Simulation summary

Crystal, Theory, Remark, Upper limit of log10 k∞ (k∞ in s⁻¹) at 200 °C, Upper limit of log10 k∞ (k∞ in s⁻¹) at 300 °C, Upper limit of log10 k∞ (k∞ in s⁻¹) at 400 °C
gas-phase reaction GeH2Cl2 → GeHCl2 + H, a collision-limit estimate on ωB97M(2)//PBE0-D3(BJ), not checked against measurements, -20.6, -14.0, -9.3